Computed values

(114)-oriented AgCuI$_{2}$ surface [No. 122]
functional: r2SCAN+rVV10
remark: perhaps lowered by a distortion
surface energy: 0.25 J m⁻²

AlOsO$_{4}$ [No. 113]
functional: DFT (r2SCAN)
V/N: 9.9 Å³ per atom